zirconium molybdate (P-3m1), (0001)-oriented surface / band alignment in G0W0 (on r²SCAN's bands) / IP (G0W0) 10.28 eV / G0W0 electron affinity of the most stable surface 4.99 eV
lead(II) arsenate (P2_1/c), (010)-oriented surface / G0W0@r²SCAN, with the vacuum from r²SCAN / IP (G0W0) 7.85 eV / depth of the G0W0 quasiparticle conduction band edge below the vacuum level 2.46 eV
GeSeS (I2_12_12_1), (100)-oriented surface / band alignment in G0W0 (on r²SCAN's bands) / IP (G0W0) 7.25 eV / depth of the G0W0 quasiparticle conduction band edge below the vacuum level 4.09 eV
TlErTe2 (R-3m), (10-14)-oriented surface, atoms: as cut / band alignment in G0W0 (on r²SCAN's bands) (remark: 4f levels left out) / IP (G0W0) 4.39 eV / depth of the G0W0 quasiparticle conduction band edge below the vacuum level 2.94 eV
ordered Ga0.5Al0.5N (P3m1), (10-10)-oriented surface / band alignment in G0W0 (on r²SCAN's bands) / IP (G0W0) 7.19 eV / G0W0 electron affinity of the most stable surface 2.45 eV
ferroelectric lithium niobate, (11-20)-oriented surface, atoms: as cut / band alignment in G0W0 (on r²SCAN's bands) / IP (G0W0) 10.33 eV / depth of the G0W0 quasiparticle conduction band edge below the vacuum level 4.94 eV; vs experiment: LiNbO3 (R3c): electron affinity = 1.5 eV
Ge6SiO8 (F-43m), (110)-oriented surface / band alignment in G0W0 (on r²SCAN's bands) (remark: the crystal distorts in a learned potential) / IP (G0W0) 7.56 eV / depth of the G0W0 quasiparticle conduction band edge below the vacuum level 3.36 eV / G0W0 valence band offset (hole barrier) from rutile TiO2 -0.61 eV / G₀W₀ limiting barrier height for carriers from rutile TiO2 -0.61 eV / CBO vs rutile TiO2 (G0W0, most stable facet) 1.43 eV
Cs2AgIn3F12 (R-3m), (0001)-oriented surface, atoms: as cut / band alignment in G0W0 (on r²SCAN's bands) / IP (G0W0) 7.39 eV / depth of the G0W0 quasiparticle conduction band edge below the vacuum level 1.59 eV
ordered BeTe0.5Se0.5 (I-42d), (110)-oriented surface / band alignment in G0W0 (on r²SCAN's bands) / IP (G0W0) 6.78 eV / G0W0 electron affinity of the most stable surface 3.19 eV
MgCdZn2S4 (I-42m), (110) surface / band alignment in G0W0 (on r²SCAN's bands) (remark: from the mean of two faces 0.5 eV apart) / IP (G0W0) 7.54 eV / hole driving force for water oxidation (G0W0, pH 7) 2.28 eV
Ba2Ta2O7 (Cmcm), (010)-oriented surface / band alignment in G0W0 (on r²SCAN's bands) / IP (G0W0) 8.49 eV / G0W0 electron affinity of the most stable surface 3.56 eV
Pb2BrClF2 (P4/nmm), (110) surface / band alignment in G0W0 (on r²SCAN's bands) / IP (G0W0) 7.84 eV / depth of the G0W0 quasiparticle conduction band edge below the vacuum level 3.16 eV
LaGaSe2 (R-3m), (0001)-oriented surface / band alignment in G0W0 (on r²SCAN's bands) / IP (G0W0) 5.15 eV / G0W0 electron affinity of the most stable surface 3.51 eV
LaAsSe4 (P-1), (001)-oriented surface / band alignment in G0W0 (on r²SCAN's bands) / IP (G0W0) 6.68 eV / G0W0 electron affinity of the most stable surface 5.35 eV
Mg2CdTe3 (Cc), (010) surface, atoms: as cut, against: water / band alignment in G0W0 (on r²SCAN's bands) / IP (G0W0) 6.23 eV / depth of the G0W0 quasiparticle conduction band edge below the vacuum level 2.96 eV / conduction-band margin for H₂ generation at pH 7 from one-shot GW 1.06 eV / hole driving force for water oxidation (G0W0, pH 7) 0.97 eV / lesser of the hydrogen and oxygen evolution margins in neutral water from single-shot GW 0.97 eV
HgGa2Se2 (R-3m), (0001)-oriented surface / band alignment in G0W0 (on r²SCAN's bands) / IP (G0W0) 6.33 eV / depth of the G0W0 quasiparticle conduction band edge below the vacuum level 4.23 eV / G0W0 valence band offset (hole barrier) from GaAs at the most stable surface 0.59 eV / G0W0 limiting barrier height from GaAs -0.07 eV / G0W0 conduction band offset relative to GaAs for the most stable surface -0.07 eV
terbium arsenate (I4_1/amd), (100)-oriented surface / band alignment in G0W0 (on r²SCAN's bands) (remark: 4f levels left out) / IP (G0W0) 9.80 eV / G0W0 electron affinity of the most stable surface 2.58 eV
InSiTe3 (R-3), (0001) surface / band alignment in G0W0 (on r²SCAN's bands) / IP (G0W0) 6.17 eV / G0W0 electron affinity of the most stable surface 4.74 eV
CuAu-I ordered InGaAs2 (P-4m2), (100) surface / band alignment in G0W0 (on r²SCAN's bands) / IP (G0W0) 5.57 eV / G0W0 electron affinity of the most stable surface 4.87 eV
Ca3(PO4)2 (R-3m), (0001) surface, atoms: as cut / band alignment in G0W0 (on r²SCAN's bands) / IP (G0W0) 5.37 eV / depth of the G0W0 quasiparticle conduction band edge below the vacuum level -3.63 eV
silicon monotelluride (Cmc2_1), (010)-oriented surface / band alignment in G0W0 (on r²SCAN's bands) / IP (G0W0) 5.31 eV / depth of the G0W0 quasiparticle conduction band edge below the vacuum level 4.13 eV / conduction-band margin for H₂ generation at pH 7 from one-shot GW -0.10 eV / hole driving force for water oxidation (G0W0, pH 7) 0.06 eV / min(HER margin, OER margin) at pH = 7 (G0W0, lowest-energy facet) -0.10 eV
Rb3SbSe3 (P2_13), (100)-oriented surface / band alignment in G0W0 (on r²SCAN's bands) (remark: about 0.7 eV more on a face of like energy) / IP (G0W0) 5.30 eV / depth of the G0W0 quasiparticle conduction band edge below the vacuum level 1.22 eV / hole driving force for water oxidation (G0W0, pH 7) 0.04 eV / min(HER margin, OER margin) at pH = 7 (G0W0, lowest-energy facet) 0.04 eV
pseudowollastonite-type strontium metasilicate, (10-1)-oriented surface, against: InP / G0W0@r²SCAN, with the vacuum from r²SCAN / IP (G0W0) 9.15 eV / depth of the G0W0 quasiparticle conduction band edge below the vacuum level 1.31 eV
alpha-bismuth niobate, (010)-oriented surface / band alignment in G0W0 (on r²SCAN's bands) (remark: about 2.0 eV more on a face of like energy) / IP (G0W0) 6.19 eV / depth of the G0W0 quasiparticle conduction band edge below the vacuum level 1.72 eV / G0W0 valence band offset (hole barrier) from GaAs at the most stable surface 0.46 eV